First-principles data

| compound | space group | method | result |
|---|---|---|---|
| GePd$_3$Sn$_2$ | P2$_1$/m | r2SCAN | Pd–Ge nearest-neighbor distance 2.51 Å; Pd–Sn nearest-neighbor distance 2.66 Å |
| AuCoPa | Cmcm | r2SCAN | distance between nearest cobalt atoms 2.60 Å; Co–Au nearest-neighbor distance 2.63 Å; Pa–Co nearest-neighbor distance 2.64 Å |
| Li$_4$MnO$_6$Pd | C2 | r2SCAN+U | Mn–O nearest-neighbor distance 1.91 Å; Pd–O nearest-neighbor distance 2.00 Å; Li–O nearest-neighbor distance 2.03 Å |
| Cl$_6$CuHgTl$_2$ | C2/m | r2SCAN+U+rVV10 | Cu–Cl nearest-neighbor distance 2.29 Å; Hg–Cl nearest-neighbor distance 2.35 Å; Tl–Cl nearest-neighbor distance 3.15 Å |
| BaMgCuAs2 | I-4m2 | r2SCAN | Cu–As nearest-neighbor distance 2.58 Å; Mg–As nearest-neighbor distance 2.58 Å; Ba–As nearest-neighbor distance 3.46 Å |
| GaGeLa | I4$_1$md | r2SCAN | Ga–Ge nearest-neighbor distance 2.43 Å; La–Ge nearest-neighbor distance 3.25 Å |
| BrTe$_2$Tl$_5$ | I4/mcm | r2SCAN+rVV10 | Tl–Te nearest-neighbor distance 3.20 Å; Tl–Br nearest-neighbor distance 3.23 Å |
| NaUTiS4 | Imma | r2SCAN | Ti–S nearest-neighbor distance 2.50 Å; Na–S nearest-neighbor distance 2.66 Å; U–S nearest-neighbor distance 2.71 Å |
| C$_{12}$H$_5$Cl$_2$F$_4$Hg$_2$NO$_2$ | P2$_1$ | r2SCAN+rVV10 | H–C nearest-neighbor distance 1.08 Å; N–O nearest-neighbor distance 1.22 Å; C–F nearest-neighbor distance 1.33 Å; distance between nearest carbon atoms 1.38 Å; Hg–C nearest-neighbor distance 2.06 Å; Hg–Cl nearest-neighbor distance 2.33 Å |
| CaGaRh$_2$Y | Imm2 | r2SCAN | Rh–Ga nearest-neighbor distance 2.51 Å; Ca–Rh nearest-neighbor distance 2.93 Å; Y–Rh nearest-neighbor distance 2.96 Å |
| AsCTiV | P6$_3$mc | r2SCAN | V–C nearest-neighbor distance 2.10 Å; Ti–C nearest-neighbor distance 2.14 Å; V–As nearest-neighbor distance 2.51 Å |
| Al$_4$CuPd$_3$Y$_2$ | P$\bar{4}$m2 | r2SCAN | Pd–Al nearest-neighbor distance 2.44 Å; Cu–Al nearest-neighbor distance 2.46 Å; Y–Al nearest-neighbor distance 3.24 Å |
| MoSe$_8$V$_3$ | Pm | r2SCAN+rVV10 | V–Se nearest-neighbor distance 2.48 Å; Mo–Se nearest-neighbor distance 2.52 Å |
| CdCr$_2$O$_8$Y | I$\bar{4}$m2 | r2SCAN+U | Cr–O nearest-neighbor distance 1.65 Å; Y–O nearest-neighbor distance 2.28 Å; Cd–O nearest-neighbor distance 2.33 Å |
| Fe$_2$La$_3$N$_6$ | I4/mmm | r2SCAN | Fe–N nearest-neighbor distance 1.82 Å; La–N nearest-neighbor distance 2.54 Å |
| CoO$_6$PuZn | P$\bar{3}$1c | r2SCAN+U | Co–O nearest-neighbor distance 1.91 Å; Pu–O nearest-neighbor distance 2.01 Å; Zn–O nearest-neighbor distance 2.11 Å |